First-principles data

[WC] RbMg4Sb3 [P4/mmm]: electron effective mass m* = 0.34 m₀